Computed values

We ran r2SCAN meta-GGA on hydrogen interstitial defect in a-In-Hf-O, In/Hf = 5/1 (remark: a learned potential made the glass; not checked against measurements; some of its traps are shallow in r2SCAN, and may ionise in a larger cell) and found that its std. dev. across sites of the relative energy of OH with two neighboring trapped electrons vs. the hydride (charge -1) is 0.43 eV. When Al on Hf's site next to N on O's site in HfZrO4 (Pc) (polar orthorhombic phase, Hf and Zr in alternate (001) planes, charge +1, spin 1/2, on the O site with 2 Hf and 1 Zr at a mean 2.11 Å, about C1 symmetry, nucleus: O with 1 Al at 1.92 Å and 2 Zr at 2.05 to 2.14 Å, 2.66 Å from the atom with the most spin) is calculated with HSE06 hybrid DFT, the ¹⁷O principal hyperfine coupling constant (smallest in magnitude) is -2.22 MHz, the intermediate-magnitude principal value of the ¹⁷O hyperfine tensor is -2.39 MHz, the largest-magnitude principal value of the ¹⁷O hyperfine tensor is -12.0 MHz and the core contribution to the ¹⁷O Fermi contact term is 2.32 MHz.